Computed values

Fe on Ga's site next to interstitial N in wurtzite GaN (P63mc) (charge +2, spin 2, about C1 symmetry, nucleus: Ga with 4 N at 1.94 to 1.97 Å, 3.26 Å from the atom with the most spin) was studied in r2SCAN on HSE06 geometries (remark: may be spin-contaminated; the sign means little, as η is near 1), where its quadrupole coupling eQVzz/h of ⁶⁹Ga equals 6.80 MHz.
the aqueous cleavage of the Si-Ge bond of SiH(GeH3)(OH)-GeH3 (a cluster model of SiGe) by OH⁻ with N(CH3)4⁺ (3 further explicit waters, etchant at 1 mol/L, its parts already together, associative path) was studied in ωB97M-V/SMD//B3LYP-D4 (remark: this method missed its lab check), where its Gibbs energy of the reactant complex relative to the separated reactants (25 °C) equals -22.1 kJ/mol, its Gibbs energy of the first transition state relative to the separated reactants (Si-O forms, 25 °C) equals 37.5 kJ/mol, its Gibbs energy of the first intermediate relative to the separated reactants (adduct, 25 °C) equals -2.0 kJ/mol, its Gibbs energy of the second intermediate relative to the separated reactants (with the bond broken and a new group on the center, 25 °C) equals -36.2 kJ/mol, its Gibbs energy of the third transition state relative to the separated reactants (H transfer, 25 °C) equals -24.5 kJ/mol and its Gibbs energy of the product complex relative to the separated reactants (25 °C) equals -94.0 kJ/mol.
Within r2SCAN+rVV10, (Zn, Ta) co-doped TiO₂ in the α-PbO₂ structure (2 Zn and 4 Ta on Ti sites per 12 f.u.) (lowest-energy configuration found, zero stress) (remark: this method missed its lab check; these methods wrongly put other TiO2 phases below rutile; the α-PbO2-type cell's phonons weren't tested) is found to have an energy relative to the rutile phase of -19.6 meV per formula unit.
Within harmonic transition-state theory on rev-vdW-DF2, the reaction Ni(CH2CHCH2)(Cp)* → Ni(CH2CHCH2)* + (Cp)* on Si-terminated NiSi2(111) precovered with 15.6 Ni per nm² (1.15 nm² surface supercell) (remark: this method missed its lab check on clean surfaces' barriers; close to its periodic image, so may depend on the cell's size; may be too fast, as any rise to the separated fragments isn't counted) is found to have a log10 of the forward rate constant in s⁻¹ (200 °C) of 11.2, a log10 of the forward rate constant in s⁻¹ (300 °C) of 11.6, a log10 of the forward rate constant in s⁻¹ (400 °C) of 11.9 and a log10 of the reaction probability per collision from the gas (300 °C) of 0.0.
interstitial Ge in amorphous BN with sp²-hybridized bonding (in the 0 charge state, mean over the most stable site of each cell) was studied in r2SCAN meta-GGA (remark: not checked against measurements; the glass is a bond-switching model; the guest binds to a flaw of the glass in some cells; the glass settled further in some cells), where its solution energy (against bulk Ge) equals -0.18 eV and its solution energy (against a free Ge atom) equals -4.06 eV.
a single Nb-for-W substitution 3.1 Å under the terminating Si plane of tetragonal WSi₂(112) was studied in r2SCAN+rVV10 on rescaled rev-vdW-DF2 geometries (remark: the same calculation in rev-vdW-DF2 missed its lab check on pure metals), where its substitution energy (Nb taken from solid Nb, W returned to solid W) equals -0.37 eV and its segregation energy (from the like site 5.1 Å deep, negative if this site is favored) equals -0.07 eV.
Within r2SCAN+rVV10, a rearranged surface-fluorinated m-HfO₂(1̄11) slab bearing F, with HF adsorbed at an areal density of 6.1 nm⁻² (surface unit cell of 1.31 nm²) (remark: a rebuilt layer, which a real surface needn't reach) is found to have a shift of the vacuum level from the unmodified surface (against the potential deep in the slab) of -1.49 eV.
an IrAl/Hf₀.₅Zr₀.₅O₂/IrAl capacitor (polar Pca2_1 (001) film, (110) electrodes, short-circuited) (8-cation-plane slab with ordered cations, IrAl in the CsCl structure epitaxially strained to the slab, atomically abrupt contacts, no domain walls, zero of polarization at cubic fluorite) was studied in TASK on r2SCAN+rVV10 geometries (remark: the same calculation in r2SCAN+rVV10 missed its lab check; includes any change in the interface's bonding), where its change in the electron barrier on polarization switching (pointing away from the electrode minus toward it) equals -0.28 eV.
amorphous 1:4:1 indium-gallium-zinc oxide (no defects, quench #4) was studied in r2SCAN ΔSCF (remark: such values missed their lab check; a learned potential made the glass), where its change in the mean binding-energy difference O 1s less In 3d (relative to crystalline In2O3) equals 0.23 eV, its change in the mean binding-energy difference O 1s less Ga 2p (relative to crystalline β-Ga2O3) equals -0.22 eV and its change in the mean binding-energy difference O 1s less Zn 2p (relative to crystalline ZnO) equals -0.28 eV.
Within rev-vdW-DF2, the saddle point for F diffusing into the Si-terminated tetragonal MoSi₂(112) surface (F overlayer of 4.8 nm⁻² (4/cell), least-bound adatom between its lowest-energy sites at depth ≤ 2.15 Å and at 2.15–4.3 Å, the rest remaining on the surface) is found to have a largest displacement of a host atom (in the cell, from all its F atoms together) of 0.57 Å and a strain energy of the host lattice (in the cell, from all its F atoms together) of 3.37 eV.
Within RPBE on rescaled rev-vdW-DF2 geometries, an atomic H overlayer on the mixed Si–Ti-terminated (0001) facet of Ti₅Si₃ (10.4 H/nm²) (remark: the same calculation in rev-vdW-DF2 missed its lab check on pure metals) is found to have a mean adsorption energy per H atom (H taken from gaseous ½ H2, negative if exothermic) of -0.22 eV.
an extra Fe atom in amorphous InGaZnO4 (charge +3, mean over cells) was studied in r2SCAN meta-GGA (remark: a learned potential made the glass), where its Bader charge of Fe (at the start of migration) equals 1.79 e, its net spin moment (at the start of migration) equals 5 μB, its distance from Fe to its nearest atom (at the start of migration) equals 1.89 Å and its strain energy of the glass (at the start of migration) equals 4.67 eV.
Within DD-PBE0 on HSE06 geometries, Sc on Hf's site next to interstitial H in HfZrO4 (Pc) (polar orthorhombic phase, Hf and Zr in alternate (001) planes, charge +1, spin 1/2, about C1 symmetry, nucleus: O with 2 Zr at 2.04 to 2.14 Å and 1 Hf at 2.15 Å, 2.77 Å from the atom with the most spin) is found to have an isotropic ¹⁷O hyperfine coupling a of -4.53 MHz, an axial ¹⁷O hyperfine coupling b (A∥ = a + 2b) of -4.41 MHz, a quadrupole coupling eQVzz/h of ¹⁷O of 2.15 MHz and a net spin on the atom (in its Voronoi cell) of 0.023 electrons.
interstitially incorporated Hf in amorphous HfO₂ (+4 charge state, Fermi level at the middle of the gap, averaged over supercells using the most stable site in each) was studied in HSE06 on r2SCAN geometries (remark: not checked against measurements; a learned potential made the glass; the glass settled further in some cells), where its solution energy (against a free Hf atom) equals -11.27 eV.
Within optB88-vdW//rev-vdW-DF2, an adlayer of iPr-amd on Al-terminated NiAl(100) (1.49 nm² cell, iPr-amd: N,N'-diisopropylacetamidinate) (remark: not checked against measurements; a forced packing, past saturation) is found to have a mean formation energy per adsorbate (2.7 per nm², against CH4(g), NH3(g) and H2(g)) of 5.80 eV.
H substituting for one Si atom at a depth of 2.6 Å in Si-terminated RhSi(011) (MnP structure) (axis convention b < a < c) was studied in BEEF-vdW on rescaled rev-vdW-DF2 geometries (remark: the same calculation in rev-vdW-DF2 missed its lab check on pure metals), where its substitution energy (H taken from gaseous ½ H2, Si returned to solid Si) equals 2.57 eV and its segregation energy (from the like site 4.2 Å deep, negative if this site is favored) equals 0.00 eV.